Computed values

| Formula | Symmetry | Case | observed | Method | Remark | Work function Φ [eV] |
|---|---|---|---|---|---|---|
| beta1-NiZn(110) surface | P4/mmm | 3.8 Å thick film | - | PBEsol | - | 4.52 |
| marcasite-type ruthenium diantimonide(010) surface | - | 16.7 Å thick film | - | LDA | - | 4.80 |
| Ga3SbS4 | I4/mmm | (100) surface, 5.5 Å film | - | LDA | - | 4.49 |
| rock-salt InN | Fm-3m | (001) surface, 18.6 Å film | - | PBEsol | doubtful | 4.33 |
| RuGe(110) surface | Pm$\bar{3}$m | 8.6 Å thick film | - | HSE06 | - | 5.12 |
| L12 lanthanum tristannide(111) surface | Pm$\bar{3}$m | 10.9 Å thick film | - | PBEsol | - | 3.66 |
| In (indium) | P6$_3$/mmc | (10$\bar{1}$0) facet, 8.7 Å thick film | In (tetragonal, In type, I4/mmm): work function 4.08 eV | revPBE+D3(BJ) | - | 3.84 |
| CoSn$_2$ (cobalt distannide) | I4/mcm | (101) facet, 4.1 Å thick film | - | PBEsol | - | 4.48 |